crystal & case & functional & remark & result \\
\hline
CH3CHCHC–TiSi2(131) adsorption system (Strukturbericht C54 substrate, Si/Ti termination, Miller indices in the a < b < c setting) & - & rev-vdW-DF2 & - & shortest bond from adsorbate C to surface Si 1.89 Å; shortest bond from adsorbate C to surface Ti 2.23 Å; shortest bond from adsorbate H to surface Ti 2.06 Å; longest C-C bond length within the adsorbate 1.51 Å; longest C-H bond length within the adsorbate 1.14 Å \\
CH3NCH2 adsorbed on Si-terminated RhSi(011) (MnP type, axes b < a < c) carrying 12.6 preadsorbed Si per nm² & in-plane cell area 1.58 nm² & rev-vdW-DF2 & the surface itself rearranges; the search may have missed a lower arrangement of the layer & shortest bond from adsorbate C to surface Si 1.98 Å; shortest bond from adsorbate N to surface Si 1.90 Å; C-H bond length within the adsorbate 1.10 Å; longest C-N bond length within the adsorbate 1.49 Å \\